* ordered Hf₀.₆Zr₀.₄Se₂ in No. 164, +1% biaxial strain in the (0001) plane: r2SCAN+rVV10 calculated band gap 0.68 eV
* ClI₂NY₂ in No. 115: SevenNet-l3i5 (machine-learned potential) (remark: without LO-TO splitting) highest zone-center phonon 292 cm-1
* IrRuSi₂ in No. 4: LAK density of states within about 0.2 eV of the Fermi level 0.642 states/eV per atom
* S₂Se₆VW₃ in No. 6: PBE+D3(BJ) volume 19.0 Å³/atom